Computed values

Within DD-PBE0 on HSE06 geometries, oxygen-site carbon next to oxygen-site carbon (CO–CO) in ferroelectric orthorhombic hafnia (charge -1, spin 1/2, on the O site with 4 Hf at a mean 2.18 Å and the O site with 4 Hf at a mean 2.18 Å, about C1 symmetry, nucleus: Hf with 6 O at 2.03 to 2.86 Å and 2 C at 2.16 to 2.19 Å, 2.19 Å from the atom with the most spin) (remark: hardly checked against measurements for such a metal; the electron may be partly the host's own; the orbital term is left out, and may be large; the isotropic part lacks core polarization) is found to have a ¹⁷⁷Hf Fermi contact hyperfine interaction of -12.9 MHz and a ¹⁷⁷Hf dipolar HFC A<sub>dip</sub> (A∥ = A<sub>iso</sub> + 2A_dip) of -0.71 MHz.